First-principles data

At the HSE06+SOC level, tetragonal AgInTe2 (space group P-4m2) shows a relaxation-time-normalized electrical conductivity of the undoped crystal parallel to the a axis at 300 K of 0.00011 ×10¹⁸ per Ω m s, a relaxation-time-normalized electrical conductivity of the undoped crystal parallel to the a axis at 600 K of 0.028 ×10¹⁸ per Ω m s, a relaxation-time-normalized electrical conductivity of the undoped crystal parallel to the a axis at 900 K of 0.22 ×10¹⁸ per Ω m s, an undoped electrical conductivity over relaxation time along the c axis at 300 K of 9.9e-05 ×10¹⁸ per Ω m s, an undoped electrical conductivity over relaxation time along the c axis at 600 K of 0.025 ×10¹⁸ per Ω m s and an undoped electrical conductivity over relaxation time along the c axis at 900 K of 0.21 ×10¹⁸ per Ω m s.